At the r²SCAN+rVV10 level, NF₃ on an otherwise clean Ti(0001) surface (coverage 0.84 per nm², reacted: split into N (on Ti) and 3 × F (on Ti), 3 F-N bonds opened) (remark: this method missed its lab check; the slab's magnetism is unchecked; the slab's magnetism is probably much exaggerated; other products may be lower) shows an E_ads for reactive adsorption from the gas phase (negative if exothermic) of -19.21 eV.